First-principles data

formula, space group, method, remark, Weiss constant θ [K]
monoclinic cobalt tribromide, C2/m, DFT (r2SCAN), -, 105
triclinic Cu2NiTaO6 (copper nickel tantalum oxide), P1, DFT (r2SCAN), -, -10
orthorhombic intermetallic HfMoMn, Imma, DFT (r2SCAN), -, -19
orthorhombic VNiSi (vanadium nickel silicide), Pnma, DFT (r2SCAN), "The state that began with all its spins parallel has moments of quite other sizes, and lies 40 meV per spin above this order in r2SCAN, which is far less than in the model. So its spins don't follow the model, and none of these values can be relied on", -691